Computed values

β-Si3N4(0001) (6.0 NH2/nm², 6.0 NH/nm²) after Cl substitution of 2.0 NH2/nm² (1.50 nm² supercell) was studied in r2SCAN+rVV10 (remark: from a provisional projection), where its avg. ICOHP (Si–N back bonds, intact), before modification, surface Si binding 1 added Cl equals -8.21 eV and its ICOHP_avg,after of retained Si–N back bonds for surface Si coordinated by 1 added Cl equals -8.30 eV.
Within r2SCAN+rVV10, originally bare AlN(10-10) in which 6.5 N per nm² were replaced by 3 F apiece (0.93 nm² supercell) (remark: a rebuilt layer, which a real surface needn't reach; from a provisional projection) is found to have an avg. ICOHP (Al–N back bonds, intact), before modification, surface Al binding 1 added F of -5.86 eV and an ICOHP_avg,after of retained Al–N back bonds for surface Al coordinated by 1 added F of -6.03 eV.